When B at the C position (BC) (site 2 of 2) in Pb3C2Ge (space group P3m1, no. 156) (B doping level: 12.5%) is calculated with r2SCAN, the a is 3.941 Å, the unit cell dimension c is 10.19 Å, the average nearest-neighbor distance at the 4-coordinate dopant site is 2.365 Å and the relative change in mean atomic volume is -0.178 %.
We ran PBEsol on tetragonal WSi2 (space group I4/mmm, no. 139) and found that its a is 3.204 Å and its unit cell dimension c is 7.817 Å. When it is measured, a = 3.2, c = 7.81 Å (C11b).